At the r2SCAN meta-GGA level, an antimony substitutional on selenium (Sb$_{Se}$) (next to 3 Mg and 1 Zn) in Mg$_2$CdZn$_2$Se$_5$ [Imm2, #44] (2.86% Sb) shows a total magnetization of the cell of 1 Bohr magnetons and a largest atomic spin magnetic moment of 0.290 Bohr magnetons. At the r2SCAN meta-GGA level, a platinum substitutional on nickel (Pt$_{Ni}$) in CoNi$_2$Cu$_3$Al$_6$ [Cmmm, #65] (1 in 4) (remark: doubtful) shows a total magnetization of the cell of 1.869 Bohr magnetons and a largest atomic spin magnetic moment of 1.004 Bohr magnetons. According to DFT (PBEsol), a tantalum substitutional on tin (Ta$_{Sn}$) in chalcopyrite cadmium tin phosphide (1 in 8) (remark: doubtful: the k-mesh, or the interpolation on it, may be too coarse) has a total magnetization of the cell of 0.926 Bohr magnetons. According to LDA (VWN), a chlorine substitutional on sulfur (Cl$_{S}$) (site 10 of 10) in Ta$_3$S$_5$ [P1, #1] (10% Cl) (remark: doubtful) has a total magnetization of the cell of 0.000 Bohr magnetons and a largest atomic spin magnetic moment of 0.000 Bohr magnetons.